First-principles data

Q: What does PET-MAD-S 1.6 (machine-learned potential) give for SrCaF4 [P4/mmm]?
A: The ΔE relative to the R-3m configuration is -0.039 meV per atom.

Q: What does r²SCAN give for Th3Tl5 [No. 63] (+1% equibiaxial strain in (001))?
A: The atomic volume is 28.8 Å3/atom.